First-principles data

r2SCAN meta-GGA run on Ca3Ni6SiB2 (space group R-3m, No. 166) finished: mean atomic volume = 13.3 Å^3/atom